{"compound": "Mo1 S1 Se3 Ti1", "space_group": "P6̄m2", "method": "GFN1-xTB (tight binding)", "remark": "doubtful: it relaxed to a cell whose proportions differ from the given one's by over 8%", "electronic DOS in a window of about ±0.4 eV centered on the Fermi energy [states/eV per atom]": 0.679}
{"compound": "Sr2La2O5", "space_group": "Cmce", "method": "MACE-MPA-0 (machine-learned potential)", "formation energy from the elements [eV per atom]": -3.19}